Calculated properties

Sc3PdGa2 (P4/mmm), (101) surface, 6.3 Å film by HSE06 → work function φ 3.94 eV
CrRh2 (P-62m), (10-10) surface, 6.1 Å film by PBEsol → work function φ 4.91 eV
Y2CuAs2, film, in (11-20) orientation,, thickness ≈ 8 Å, indices referred to the ordered cell by N12 → work function φ 3.28 eV
FeSi-type PdAl, (1 1 0)-oriented surface, 3.4 Å thick film by HSE06 → work function φ 4.41 eV
Y2Ni2Sn, film, in (010) orientation,, around 11 Å in thickness by r²SCAN → work function φ 3.81 eV
CoPt2Cu (I4/mmm), (1 0 0)-oriented surface, 3.8 Å thick film by vdW-DF-C09 → work function φ 5.21 eV
Hf2CoAu (P21/m), (0 1 0)-oriented surface, 8.3 Å thick film by HSEsol → work function φ 4.05 eV
CoPdAs6 (C2/m), (1 1 0)-oriented surface, 8.9 Å thick film by LDA → work function φ 4.98 eV
VO, (11-20) film, about 9 Å thick, with S for the outermost O by HSE06 → work function φ 4.13 eV
hcp Ba (P63/mmc), (10-10) surface, 3.8 Å film by TM → work function φ 2.51 eV; vs measured: Ba (Im-3m): work function 2.5 eV (approximate value, photoelectric)
Mg3AuAg2, film, in (101) orientation,, ≈9-Å-thick layer, film plane {310} in the underlying cubic frame, outermost Ag exchanged for Cu by TM → work function φ 3.71 eV
RuNiCu2 (R3m), (11-20)-oriented surface, 5.1 Å thick film by HSE03 (remark: doubtful: the cells may be in different spin or electronic states, so their differences needn't come from the stated change) → work function φ 4.28 eV